DFT results

| Crystal | Space group | Case | Theory | Result | measured |
|---|---|---|---|---|---|
| CdHg<sub>2</sub>Zn<sub>3</sub>Se<sub>6</sub> | P3m1 | - | r²SCAN | calculated lowest direct bandgap 0.256 eV | - |
| ZnC<sub>4</sub>H<sub>4</sub>Se<sub>4</sub> | C2 | - | r2SCAN+D3(BJ)-ATM | calculated lowest direct bandgap 2.051 eV | - |
| Cu<sub>2</sub>CdSiSSe<sub>3</sub> | Cm | under uniaxial strain of -1.6% in the [100] direction | PBE0 | calculated lowest direct bandgap 2.393 eV; elastic strain energy 1.370 meV atom⁻¹; uniaxial stress (tension positive) -1.245 GPa | - |
| Sr<sub>4</sub>MgS<sub>5</sub> | I4/mmm | - | HSE | calculated lowest direct bandgap 3.267 eV | - |
| BCl2CsO3Zn2 | R32, rhombohedral | - | RS-DDH | calculated lowest direct bandgap 8.087 eV | - |
| ZnS | P3m1 | +1.6% biaxial strain in the (0001) plane | GW (G₀W₀@PBE) | calculated lowest direct bandgap 3.187 eV | unstrained ZnS (β, F-43m): band gap 3.54 eV (300 K) |
| ordered Mg<sub>0.75</sub>Zn<sub>0.25</sub>O | Pm-3m | under uniaxial strain of -4.5% in the [111] direction | QSGW | calculated lowest direct bandgap 7.208 eV | - |
| Na<sub>2</sub>TlPO<sub>4</sub> | I-42m | - | HSE | calculated lowest direct bandgap 4.775 eV | - |
| TeOF<sub>2</sub> | Pca2<sub>1</sub> | - | r2SCAN+D3(BJ)-ATM+SOC | calculated lowest direct bandgap 3.827 eV | - |
| NbRuAs | F-43m | on the lattice of NbRuSb | revPBE0 | calculated lowest direct bandgap 2.787 eV | - |
| beta-Al2TiO5 | Cmcm | +1.5% biaxial strain in the (100) plane | vdW-DF-cx | calculated lowest direct bandgap 3.325 eV | - |
| Sn2Ge3SeTe4 | R3m | -2.4% biaxial strain in the (11-20) plane | HSE | calculated lowest direct bandgap 0.550 eV | - |